formula & system & method & shortest distance from the molecule's H to the surface's Ti [Å] & elongation of the molecule's most stretched H-H bond on adsorption [%] & net Bader charge of the adsorbed molecule [e] \\
\hline
clean TiN(100) & H2 adsorbed on a full inhibitor layer of iodoethane (bound by EtI → C2H5* + I*; 1.7 per nm²), 1.78 nm² cell & r²SCAN+rVV10 & 2.16 & 3 & -0.01 \\